Computed values

Crystal & Space group & System & Theory & Remark & Lattice thermal conductivity at 300 K (with only the defect's force-constant change, as if it had no mass) [W/(m K)] \\
\hline
C & Fd-3m & interstitial Li, charge -1, no free-carrier scattering, 1e20 defects/cm³ & PBEsol (partly with r²SCAN force constants) + T-matrix and Boltzmann transport & the same calculation in r2SCAN missed its lab check on dopants that give free carriers; from a small supercell, whose images affect the defect strongly & 910 \\